Calculated properties

Task: estimate the r2SCAN with semicore states result for the 24 In atoms in a-InGaZnO4 obtained at a quenching rate of 270 K ps⁻¹ (undefected host, quenched structure no. 4) (remark: such values missed their lab check, which had only other elements; a learned potential made the glass).
Answer: average absolute nuclear quadrupole coupling constant C_Q of ¹¹⁵In across all sites 218 MHz, mean absolute value of C_Q (e²qQ/h) for ¹¹⁵In in the 11 InO5 polyhedra 238 MHz and mean absolute value of C_Q (e²qQ/h) for ¹¹⁵In in the 12 InO6 polyhedra 209 MHz

Q: What does transition-state theory on r2SCAN+rVV10 give for the reaction MoF6 → MoF5* + F* at a full inhibitor layer of pyridine (bound by pyridine → C5H4N* + ½ H2; 4.5 per nm²) on clean TiN(100) surface (1.78 nm² surface unit cell, gas-phase pressure of 10 Pa) (remark: not checked against measurements; each molecule is taken to wait as the bound ion; from a constrained structure, not a true saddle; its electronic state is in doubt; the adsorbed precursor is ionized, so this holds only at about one per cell; the product can fall back, so it assumes a further step that takes 1 s; the top may be a constrained point on the way into the layer; with estimated vibrations)?
A: The log10 of the net turnover frequency in s⁻¹ at 250 °C, neglecting competing reactions is 3.1, the log10 of the net turnover frequency in s⁻¹ at 400 °C, neglecting competing reactions is 2.1 and the log10 of the net turnover frequency in s⁻¹ at 550 °C, neglecting competing reactions is 1.4.

Task: estimate the PBEsol + dilute-defect thermodynamics result for a nickel vacancy (V_Ni) in Ni2Si (space group Pnma) (Ni site, Wyckoff 4c, nearest neighbor Si, dNN = 2.29 Å) (remark: not checked against measurements).
Answer: effective E_f of the defect in stoichiometric material at low T 0.93 eV

Q: What does HSE06 give for aluminum replacing silicon next to a nitrogen vacancy (Al_Si–V_N) in β-Si3N4 (space group P63/m) (charge -1, spin 1/2, on the N site with 3 Si at a mean 1.73 Å, about Cs symmetry, nucleus: Si with 3 N at 1.75 to 1.76 Å, 3.02 Å from the atom with the most spin)?
A: The spin density integrated over the atom's Voronoi cell is 0.264 electrons, the s-projected spin magnetization within the atom's PAW sphere is 0.061 electrons, the p contribution to the site's PAW-sphere spin magnetisation is 0.086 electrons and the atomic d spin population ρd (PAW sphere) is 0.007 electrons.

Q: What does r2SCAN+rVV10 give for a surface O atom (bonded to H and Al, and to Si of the adsorbate; level with the adsorbate-free surface's top heavy atom) beside intact adsorbed Si(nPr)Cl3 on amorphous Al2O3 surface with OH at an areal density of 7.2 nm⁻² (surface coverage 0.90 nm⁻²) (remark: one small patch, and a learned potential made the glass; the surface is metastable, as it has a lower form; at best metastable, as a reacted form is lower; a bond of the surface opens)?
A: The oxygen–hydrogen bond length is 0.98 Å, the oxygen–aluminum bond length is 1.90 Å and the r(O_surf–Si_ads) is 1.73 Å.

Q: What does CCSD(T)//ωB97X-D3(BJ) give for the gas-phase dissociative electron attachment e⁻ + CuEt → Cu + C2H5⁻ (remark: not checked against measurements)?
A: The thermodynamic threshold (T = 0 K) is 2.54 eV.

Task: estimate the r2SCAN+rVV10 result for a Hf atom (bonded to 4 O, and to O of the surface) of intact adsorbed Hf(OEt)4 on (101) surface of α-cristobalite SiO2 with a single-silanol density of 4.9 nm⁻² (surface coverage 0.61 nm⁻²) (remark: at best metastable, as a reacted form is lower).
Answer: distance from Hf to its nearest bonded O neighbour 1.91 Å, maximum bond distance r_max(Hf–O) 2.03 Å, r(Hf_ads–O_surf) 2.39 Å and height relative to the topmost heavy atom of the surface before adsorption 2.1 Å

Q: What does LAK on r2SCAN geometries give for an O atom (of a hydroxyl; neighbours Ga at 2.04 Å (which has 5 O), Zn at 2.12 Å (4 O), Zn at 2.16 Å (4 O); H at 0.969 Å; 0.97 Å from the defect) at interstitial H (charge -1; as a hydroxyl; nearest metals Ga at 2.3 Å, Zn at 2.4 Å, Zn at 2.5 Å, Zn at 2.5 Å and In at 3.1 Å) in amorphous In-Ga-Zn oxide (In:Ga:Zn = 1:1:2) (remark: such values missed their lab check; a learned potential made the glass; it may ionize in a larger cell; metals trap two of the electrons, and in HSE06 such forms are almost never as stable as charge +1)?
A: The C_Q(¹⁷O) is -6.27 MHz and the EFG asymmetry parameter η is 0.23.

Task: estimate the r2SCAN+rVV10 result for coherently strained Au on Pt(111) (θ = 1 ML) (remark: the slab's magnetism may be an artefact).
Answer: electron work function 5.44 eV, shortest bond from the contact layer to a substrate Pt atom 2.90 Å, first-layer Bader charge per atom 0.00 e, magnitude of the Hirshfeld spin population N↑ − N↓ per atom in the top layer 0.00 μB and surface-layer d-band centre with respect to the Fermi level -3.68 eV

Q: What does harmonic transition-state theory on optB88-vdW//rev-vdW-DF2 give for HCl* + O* → OH* + Cl* on the silicon-terminated (112) surface of tetragonal WSi2 (remark: the same calculation in rev-vdW-DF2 missed its lab check on barriers; the surface itself rearranges)?
A: The log10 of the reverse rate constant in s⁻¹ at 300 °C, per site at unit coverages is -1.3.

Q: What does DD-r2SCAN give for arsenic replacing oxygen (As_O) in monoclinic HfO2 (space group P21/c) (4-coordinate O site, mean O–Hf bond length 2.20 Å, spin-only moments 0 μB (charge +5) and 1 μB (charge +4), charge +5 in a higher-lying local minimum) (remark: it has rearranged away from the named sites; one charge is never the lowest (negative U); an unsure charge correction; such values missed their lab check)?
A: The vertical PL energy, conduction band electron captured by the defect at q = +5 is 1.73 eV and the vertical defect-to-conduction-band transition energy, initial charge +4 is 6.35 eV.

Q: What does r2SCAN+rVV10 give for chlorine adatom on fluorine-terminated silicon (100)-(2×1) with one fluorine atom on each dimer atom (coverage of 0.85 nm⁻²) (remark: a bond of the surface opens)?
A: The deformation energy of the substrate is 1.92 eV, the interaction energy of adsorbate and substrate frozen in their adsorbed geometries is -4.47 eV, the E_ads,nl (nonlocal dispersion part of the adsorption energy) is -0.15 eV, the ZPE change on adsorption is 0.03 eV and the maximum harmonic frequency of the adsorbate is 555 cm⁻¹.

Task: estimate the r2SCAN+rVV10 result for anatase TiO2 with 1 Ti replaced by Hf in a supercell of 8 formula units ((001)-oriented film under +2% biaxial strain, space group P2) (remark: not checked against measurements).
Answer: O contribution to the valence band maximum 0.97 and normalised weight w_Ti at the conduction band edge 0.95

Q: What does B2GP-PLYP-D3(BJ)//ωB97X-D3(BJ) give for the gas-phase ion-pair formation e⁻ + NH2OH → HONH⁺ + H⁻ + e⁻ (parent molecule: hydroxylamine) (remark: not checked against measurements)?
A: The thermodynamic threshold (T = 0 K) is 12.54 eV.

Task: estimate the harmonic transition-state theory on RPBE//rev-vdW-DF2 result for the reaction H2O* → OH* + H* on Mo(110) precovered with 10.7 O per nm² (1.12 nm² cell) (remark: the layer rearranges into a lower form than its reference; the layer has a lower arrangement that the search missed; counts from the reactant's rearranged layer).
Answer: log10(kf/s⁻¹) at 200 °C 5.2, log10(kf/s⁻¹) at 300 °C 6.5, log10(kf/s⁻¹) at 400 °C 7.4 and log10 of the reverse rate constant in s⁻¹ at 300 °C, per site at unit coverages -0.7

Q: What does r2SCAN+rVV10 give for the band of the O-H stretch of hydrogen-bonded OH bonded to two La (one mode per cell) on hydroxylated (0001) surface of hexagonal La2O3 with 10.0 OH groups per square nanometer (1.2 nm² supercell) (remark: one of several forms of this termination)?
A: The average length of the stretching bonds is 0.969 Å, the interatomic force constant along the bond axis, from the Cartesian Hessian is 46.4 eV/Å² and the H-bond length d(H···O) is 2.12 Å.

Task: estimate the LAK on r2SCAN geometries result for heavily doped β-Ga2O3 (C2/m) in which Ge occupies 2.5% of the Ga positions (N_Ge = 9.5×10²⁰ cm⁻³) (charge-neutral periodic doping, site bonded to 4 oxygen atoms, cell fixed to the undoped r2SCAN lattice, dopant site symmetry m, no spin-orbit interaction) (remark: not checked against measurements; another form is close in energy, and other methods may prefer it).
Answer: band velocity at EF normalised to the undoped value after correction for band folding by the dopant array 1, Bloch character of the unfolded band at the Fermi energy 97 %, relative Ge weight in the band's Fermi-surface states 3.1 % and projected weight of the undoped band on the atom to be replaced, at the Fermi surface 1.2 %

Q: What does r2SCAN+rVV10 give for bulk polar orthorhombic (Pca21) ZrO2 (remark: not checked against measurements)?
A: The volume per cation is 33.93 Å³ and the energy measured from that of the bulk P21/c monoclinic structure is 34.8 meV per cation.

Task: estimate the PBEsol + transition-state theory with r2SCAN vibrations result for the Ni adatom on Ni/Si-terminated fluorite NiSi2(331) (bulk-truncated surface, most stable termination) (remark: the same calculation in r2SCAN missed its lab check on pure metals' adatoms; a lower path may exist; this ideal face wouldn't be stable in equilibrium).
Answer: lg D_defect (D in cm²/s, 300 °C, ⊥ [-110]) -22.1

Q: What does r2SCAN give for CoSi2 (space group Fm-3m) (fluorite-type structure, in uniaxial strain normal to (111), lateral lattice held)?
A: The stored elastic energy at 1.2% elongation is 1.7 meV atom⁻¹, the stored elastic energy at 3% elongation is 10.6 meV atom⁻¹, the stored elastic energy at 6% elongation is 40.0 meV atom⁻¹, the stored elastic energy at 9% elongation is 82.4 meV atom⁻¹, the stored elastic energy at 10.5% elongation is 106.0 meV atom⁻¹ and the stored elastic energy at 11.2% elongation is 118.0 meV atom⁻¹.

Task: estimate the PBE0-D3(BJ) result for gaseous [In(vinyl)Cl2]2.
Answer: d_In-C (central atom-ligand bond) 2.109 Å, shortest In-Cl distance, centre to ligand 2.327 Å, maximum In-Cl distance between the central atom and its ligands 2.548 Å, IAO charge on the central In 0.92 e, QTAIM charge on the central In 1.51 e and intramolecular distance between the two central atoms 3.646 Å

Task: estimate the PBEsol result for Zr-substituted perovskite SrTiO3 (5 Zr on Ti sites per 8 formula units) (space group P1, single quasi-random configuration, relaxed stress-free cell, referred to pseudocubic axes a ≤ b ≤ c) (remark: the same calculation in PBEsol on the r2SCAN+rVV10 structure missed its lab check).
Answer: clamped-ion permittivity ε∞,a 5.00, ion-clamped dielectric constant along b 5.13 and ε∞ (E ∥ c) 5.01

Task: estimate the B2GP-PLYP-D3(BJ)//ωB97X-D3(BJ) result for gaseous OsI3 (name: osmium triiodide) (remark: not checked against measurements).
Answer: vertical ionisation energy (VIE) 8.02 eV, adiabatic ionization energy 7.65 eV and adiabatic electron affinity (AEA) 3.00 eV

Q: What does r2SCAN give for Pca21-phase Hf0.5Zr0.5O2 doped with 12.5% La and 6.25% Ti (cation-site basis) and containing 3.12% compensating O vacancies (O-site basis) (zero external stress, single Hf13Zr13La4Ti2O62 SQS cell, concerted ferroelectric switching by O migration across the cation layers via Pbcm) (remark: not checked against measurements; includes an atom's hop to another site)?
A: The barrier height for polarization switching is 188.3 meV per formula unit, the end-point energy difference of the switching path (final minus initial) at fixed dopant arrangement is 17.2 meV per formula unit and the spontaneous polarization Ps (half the switched charge along c) is 75.4 μC cm⁻².